Y4Au3Li (P4/mmm, #123), +1.2% biaxial strain in the (001) plane
functional: LDA
mean atomic volume: 22 A^3/atom

MgZr2O5 (Cmcm)
functional: r2SCAN
mean atomic volume: 13 A^3/atom

Ga2SnS (I-42d)
functional: HSEsol+SOC
mean atomic volume: 24 A^3/atom

ZnIn2GeO6 (R-3, #148)
functional: SCAN+rVV10
mean atomic volume: 11 A^3/atom

Zr3Ir2CuAl3 (P-62m, #189)
functional: PET-MAD-S 1.6 (machine-learned potential)
mean atomic volume: 17 A^3/atom

NaKH2 (R3m, #160)
functional: r2SCAN
mean atomic volume: 18 A^3/atom

BaNi3Ga2 (P6/mmm, #191)
functional: AM05
mean atomic volume: 16 A^3/atom

Na2InSbIBr5 (P1, #1)
functional: LDA
mean atomic volume: 30 A^3/atom

Ta3Ru (Immm, #71)
functional: MS0
mean atomic volume: 16 A^3/atom

InGa3P2As2 (R3m, #160)
functional: PET-MAD-S 1.6 (machine-learned potential)
mean atomic volume: 23 A^3/atom

AlB4N5 (I-4m2, #119)
functional: PET-OMAD-S (machine-learned potential)
mean atomic volume: 7 A^3/atom

AuBiS2 (R-3m)
functional: LDA
mean atomic volume: 27 A^3/atom

W2V2Ge3Si5 (P4mm, #99)
functional: SevenNet-l3i5 (machine-learned potential)
mean atomic volume: 14 A^3/atom

BaSr2CaPt (P4/mmm, #123)
functional: MS-PBEl
mean atomic volume: 44 A^3/atom

KLiS (P4/nmm, #129)
functional: HSE06
mean atomic volume: 22 A^3/atom

NaTlO (R-3m, #166)
functional: vdW-DF3-opt1
mean atomic volume: 18 A^3/atom

MgAs2O6 (C2/m, #12)
functional: MACE-MPA-0 (machine-learned potential)
mean atomic volume: 13 A^3/atom

PdPt3Sn4 (Pm, #6)
functional: r2SCAN
mean atomic volume: 20 A^3/atom

Ti2CN (P-3m1)
functional: PBEsol
mean atomic volume: 10 A^3/atom

Hg2Zn6S5Se3 (P3m1, #156)
functional: r2SCAN
mean atomic volume: 22 A^3/atom

Sn2SSe (I41/amd, #141), at 2 GPa
functional: PET-MAD-S 1.6 (machine-learned potential)
mean atomic volume: 25 A^3/atom

SrHfPt (P4/nmm, #129)
functional: LDA
mean atomic volume: 25 A^3/atom

Cd3Hg2Se5 (R3m, #160), +1% biaxial strain in the (10-10) plane
functional: r2SCAN
mean atomic volume: 29 A^3/atom

Mg3ZnO4 (P4/mmm, #123)
functional: AM05
mean atomic volume: 10 A^3/atom